DFT results

Formula, Space group, System, Method, Remark, Result
TiNb3CN3, P3m1, -3.6% uniaxial strain along [11-20], DFT-LDA, -, density of electronic states g(E) within roughly 0.2 eV on either side of the Fermi level 0.399 states/eV per atom
tetragonal Hf5 Rh1 Ru4, "P4/mmm, No. 123", -, HSE06 hybrid DFT, -, density of electronic states g(E) within roughly 0.2 eV on either side of the Fermi level 0.208 states/eV per atom
tetragonal Ag1 Ge1 Pd2, "P4/mmm, No. 123", -, HSE06 hybrid DFT, -, density of electronic states g(E) within roughly 0.2 eV on either side of the Fermi level 0.383 states/eV per atom; average v_F 7.509 10⁵ m/s
orthorhombic Ga4 Ni1 Pd1 Ti2, "Amm2, No. 38", -, MGGAC, -, density of electronic states g(E) within roughly 0.2 eV on either side of the Fermi level 0.601 states/eV per atom
trigonal Fe3 Sn1 Zn2, "P3̄m1, No. 164", -, DFT (PBEsol), -, density of electronic states g(E) within roughly 0.2 eV on either side of the Fermi level 1.256 states/eV per atom; spin polarization P close to the Fermi level -57.11 %; largest atomic spin magnetic moment 2.053 Bohr magnetons
rhombohedral Sb1 Sc2 Se1, "R3̄m, No. 166", -, BLYP, -, density of electronic states g(E) within roughly 0.2 eV on either side of the Fermi level 0.508 states/eV per atom; average v_F 4.605 10⁵ m/s
tetragonal ordered W₁.₅Mo₁.₅Pt, "P4̄m2, No. 115", -1.2% equibiaxial strain in (001), DFT (PBEsol), -, density of electronic states g(E) within roughly 0.2 eV on either side of the Fermi level 0.796 states/eV per atom; energy relative to the unstrained structure 4.588 meV per atom; avg. in-plane stress (+ = tension) -3.844 GPa
cubic Al1 In1 O2 Sr6, "Fm3̄m, No. 225", +1.5% equibiaxial strain in (001), r2SCAN meta-GGA, -, density of electronic states g(E) within roughly 0.2 eV on either side of the Fermi level 0.822 states/eV per atom; energy relative to the unstrained structure 1.402 meV per atom; avg. in-plane stress (+ = tension) 0.631 GPa
hexagonal Ge2 Si1, "P6₃/mmc, No. 194", -, WC, -, density of electronic states g(E) within roughly 0.2 eV on either side of the Fermi level 0.426 states/eV per atom
orthorhombic Ni3 Pd3 V2, "Fmmm, No. 69", -, r2SCAN meta-GGA, -, density of electronic states g(E) within roughly 0.2 eV on either side of the Fermi level 0.831 states/eV per atom; spin polarization P close to the Fermi level 90.06 %; VRH shear modulus G 77.20 GPa; Young's modulus E in the Hill approximation 204.2 GPa; largest atomic spin magnetic moment 1.533 Bohr magnetons; Voigt-Reuss-Hill Poisson ratio ν_VRH 0.323
NiSn8, P-62m, -, SG4, -, density of electronic states g(E) within roughly 0.2 eV on either side of the Fermi level 0.436 states/eV per atom
hexagonal Ni5 Zn1, "P6/mmm, No. 191", -, DFT-LDA, -, density of electronic states g(E) within roughly 0.2 eV on either side of the Fermi level 1.463 states/eV per atom; spin polarization P close to the Fermi level -1.12 %; largest atomic spin magnetic moment 0.025 Bohr magnetons
Ir3Zn4, R-3m, -, r2SCAN meta-GGA, -, density of electronic states g(E) within roughly 0.2 eV on either side of the Fermi level 0.591 states/eV per atom; VRH shear modulus G 47.90 GPa; Young's modulus E in the Hill approximation 132.0 GPa; C11 275.0 GPa; C12 158.6 GPa; C13 123.2 GPa
AuIn2SnBi, P3m1, -, WC, -, density of electronic states g(E) within roughly 0.2 eV on either side of the Fermi level 0.494 states/eV per atom
orthorhombic As1 C1 Nb3, "Cmcm, No. 63", -, r2SCAN+SOC, -, density of electronic states g(E) within roughly 0.2 eV on either side of the Fermi level 0.501 states/eV per atom
CdSnZnSe3, P3m1, -, r2SCAN meta-GGA, -, density of electronic states g(E) within roughly 0.2 eV on either side of the Fermi level 0.095 states/eV per atom
cubic C1 Hf1 Ru3, "Pm3̄m, No. 221", -1.6% equibiaxial strain in (110), BLYP, -, density of electronic states g(E) within roughly 0.2 eV on either side of the Fermi level 0.294 states/eV per atom
tetragonal Pd2 Ti1, "I4/mmm, No. 139", -3% axial strain in the [100] direction, TASK, -, density of electronic states g(E) within roughly 0.2 eV on either side of the Fermi level 0.481 states/eV per atom; average v_F 4.181 10⁵ m/s
PdNb2Se6, -, "sheet, on the lattice of PdNb2S6", DFT (PBEsol), -, density of electronic states g(E) within roughly 0.2 eV on either side of the Fermi level 0.208 states/eV per atom
Fe2Pt, Fd-3m, spins tetrahedral, DFT (PBEsol), doubtful, density of electronic states g(E) within roughly 0.2 eV on either side of the Fermi level 1.158 states/eV per atom; energy difference E − E(ferromagnetic start) 194.4 meV per Fe atom
B2 TiRu, "Pm3̄m, No. 221", sheared by +6.75% between the [110] and [001] axes, SCAN, -, density of electronic states g(E) within roughly 0.2 eV on either side of the Fermi level 0.211 states/eV per atom; average v_F 7.492 10⁵ m/s; energy relative to the unstrained structure 20.93 meV per atom; σ_shear 6.931 GPa
monoclinic Pt1 Sn1 Te6 Ti1, "Cm, No. 8", -3.6% equibiaxial strain in (010), MGGAC, -, density of electronic states g(E) within roughly 0.2 eV on either side of the Fermi level 0.095 states/eV per atom
cubic Pd3 Sn1, "Fm3̄m, No. 225", -, DFT (PBEsol), -, density of electronic states g(E) within roughly 0.2 eV on either side of the Fermi level 0.422 states/eV per atom; average v_F 8.282 10⁵ m/s
tetragonal Ge4 Nb4 Ta1 Ti1, "P4/m, No. 83", +0.75% equibiaxial strain in (110), DFT (PBEsol), -, density of electronic states g(E) within roughly 0.2 eV on either side of the Fermi level 0.561 states/eV per atom; energy relative to the unstrained structure 1.828 meV per atom; avg. in-plane stress (+ = tension) 2.535 GPa
tetragonal Au3 In1 Ni1, "I4mm, No. 107", +2% equibiaxial strain in (100), AM05, -, density of electronic states g(E) within roughly 0.2 eV on either side of the Fermi level 0.566 states/eV per atom
monoclinic Nb1 Pt2 S4 Se2, "C2/m, No. 12", at p = 1.5 GPa, GFN1-xTB (tight binding), -, density of electronic states g(E) within roughly 0.2 eV on either side of the Fermi level 0.740 states/eV per atom
monoclinic Co3 Mn1 Pt2, "C2/m, No. 12", +1.5% axial strain along [010] at fixed cross-section, HISS, -, density of electronic states g(E) within roughly 0.2 eV on either side of the Fermi level 0.205 states/eV per atom; spin polarization P close to the Fermi level -13.08 %; largest atomic spin magnetic moment 4.176 Bohr magnetons
tetragonal As1 Pb1 Pd5, "P4/mmm, No. 123", -, TM, -, density of electronic states g(E) within roughly 0.2 eV on either side of the Fermi level 0.460 states/eV per atom
orthorhombic Ag2 Cu2 Eu1 Ge4 Na1, "C222, No. 21", -, r2SCAN meta-GGA, -, density of electronic states g(E) within roughly 0.2 eV on either side of the Fermi level 0.545 states/eV per atom; VRH shear modulus G 30.70 GPa; Young's modulus E in the Hill approximation 80.93 GPa; largest atomic spin magnetic moment 6.780 Bohr magnetons; Voigt-Reuss-Hill Poisson ratio ν_VRH 0.318; aggregate compressional wave velocity V_P 4.040 km s⁻¹
hexagonal Ir1 Nb1 Si1, "P6̄2m, No. 189", constrained to the MoIrSi lattice, r2SCAN meta-GGA, -, density of electronic states g(E) within roughly 0.2 eV on either side of the Fermi level 0.862 states/eV per atom
tetragonal As2 Ca1 Cu6, "P4/mmm, No. 123", -, mBEEF, -, density of electronic states g(E) within roughly 0.2 eV on either side of the Fermi level 0.303 states/eV per atom
tetragonal Cr1 V8, "I4/mmm, No. 139", -, MS1, -, density of electronic states g(E) within roughly 0.2 eV on either side of the Fermi level 1.587 states/eV per atom